Simulation summary

Q: What does r2SCAN give for KSnO2F [Pmma]?
A: The magnetic moment is 0.00 μB/atom.

Q: What does r²SCAN+rVV10 give for Zn₅Au₄K₃ [R3m, no. 160]?
A: The spin polarisation of the current, negative for the minority spin is 0.0 %, the root-mean-square Fermi velocity is 6.90 10⁵ m/s, the lowest plasma frequency of any direction is 3.52 eV, the resistivity times mean free path is 23.1 10⁻¹⁶ Ω m², the resistivity times mean free path, along the best axis is 21.0 10⁻¹⁶ Ω m² and the resistivity times mean free path, along the worst axis is 28.6 10⁻¹⁶ Ω m².

Q: What does rev-vdW-DF2 give for WTa₂Si₆ [C222, no. 21]?
A: The magnetic moment is 0.00 μB/atom.

Q: What does r2SCAN give for Cs2LiYF6 [Fm-3m]?
A: The density is 4.64 g/cm³, the energy above competing phases is 31 meV/atom and the cohesive energy is 4.82 eV/atom.